DFT results

When WRh₅ (space group P-62m) is calculated with DFT-PBEsol, the minimum optical phonon frequency ω_min at the Γ point (imaginary modes negative) is 144.6 1/cm.